Calculated properties

V_O near the a-Al₂O₃/a-SiO₂ interface, 0.5 Å into the amorphous Al2O3 from interface 2, at a site bonded to 3 Al
functional: r²SCAN
remark: one site in one model; includes a wider rearrangement of the stack; not converged with the cell's size; a lower structure may be missing; the same calculation in HSE06 missed its lab check
transition level above valence band of amorphous Al2O3 (+2/0): 2.62 eV